We ran transition-state theory on rev-vdW-DF2//r²SCAN+rVV10 on the etch step (*O)2Si(OH)2 + HCl(g) → (*O)SiCl(OH)2 + *OH (HCl breaking the Si-O back bond) on SiO2(0001) (α-quartz) with a surface hydroxyl density of 9.7 nm⁻² in the form of geminal silanols (1.44 nm² slab cell) (remark: r2SCAN+rVV10 missed its lab check on barriers) and found that its log10 of the rate of crossing the barrier in s⁻¹ (from the gas at 1 Torr, per free site, 25 °C) is -25.1, its log10 of the rate of crossing the barrier in s⁻¹ (from the gas at 1 Torr, per free site, 250 °C) is -13.4, its log10 of the rate of crossing the barrier in s⁻¹ (from the gas at 1 Torr, per free site, 600 °C) is -7.1, its log10 of the rate constant of crossing the barrier in s⁻¹ (from the adsorbed state, 25 °C) is -18.8 and its log10 of the rate constant of crossing the barrier in s⁻¹ (from the adsorbed state, 250 °C) is -5.9.
When the etch step F2(g) → F (on a further Si) + F (on a further Si and its neighbour Si), with the surface's Si-Si parted (the first reaction of F2 near the C-Si dimer bond of (*Si)2(*SiF)CF; C in place of the reacting Si atom) on Si(100)-(2×1), with one F on each dimer atom (1.18 nm² cell) is calculated with transition-state theory on HSE06-D3(BJ)//r²SCAN+rVV10 (remark: r2SCAN+rVV10 missed its lab check on barriers; another bond may react more easily), the log10 of the rate of crossing the barrier in s⁻¹ (from the gas at 1 Torr, per free site, 25 °C) is 2.3, the log10 of the rate of crossing the barrier in s⁻¹ (from the gas at 1 Torr, per free site, 250 °C) is 2.7 and the log10 of the rate of crossing the barrier in s⁻¹ (from the gas at 1 Torr, per free site, 600 °C) is 3.1.